Crystal; Space group; System; Theory; Average volume per atom [A^3/atom]
Ge3Si; Cm; +1.5% biaxial strain in the (001) plane; GFN1-xTB (tight binding); 24.1
In₂Sc₂YN₅; R3m, no. 160; (0001) in-plane biaxial strain of +0.8%; PET-OMat-S (machine-learned potential); 12.9